DFT results

NiZrP2 (space group P4/nmm); r²SCAN; bulk modulus: 162 GPa
orthorhombic CdMgZn2Te4 (space group Pmm2, No. 25); PBE+D3(BJ); volume: 31.5 Å³ per atom
NbMoN2 (space group R-3m); PET-OMat-S (machine-learned potential); elastic constant C11: 334.9 GPa; elastic constant C12: 296.2 GPa; elastic constant C13: 273.4 GPa; elastic constant C33: 316.7 GPa; elastic constant C44: 147.7 GPa
pyrite-type zinc diselenide (space group Pa-3, No. 205), -2% uniaxial strain along [110]; PBEsol; volume: 20.1 Å³ per atom